Calculated properties

Formula  Symmetry  Functional  Remark  Result
Ba2NbO(PO4)2F  P2_1, monoclinic  r2SCAN  -  field gradient Vzz (Nb) -7.52 ×10²¹ V/m²; field gradient's asymmetry (Nb) 0.24; quadrupole coupling size (Nb) 58.2 MHz; highest NQR line (Nb) 9.65 MHz; field gradient Vzz (F) 2.89 ×10²¹ V/m²; field gradient's asymmetry (F) 0.93
Na4YPu3S8 (sodium yttrium plutonium sulfide)  R-3m, rhombohedral  r2SCAN  -  electron density of states mass 17 m_e; effective density of conduction states at 300 K 1.7e+21 per cm³; distance to the next conduction band of its spin 0.00 eV; distance to the conduction bottom of the other spin 0.83 eV; hole mass 49 m_e; hole density of states mass 17 m_e
Y-Sc-In compound Y3ScIn4  P4/mmm, tetragonal  r2SCAN  metallic, and in good metals electrons carry most of the heat  bulk over shear modulus 2.47; longitudinal sound speed 3.94 km/s; transverse sound speed 2.02 km/s; mean sound speed 2.27 km/s; Debye temperature 229 K; minimum lattice thermal conductivity 0.51 W/(m K)
NbMnAl  Imma  r2SCAN  -  resistivity times mean free path along worst axis 53.7 ×10⁻¹⁶ Ω m²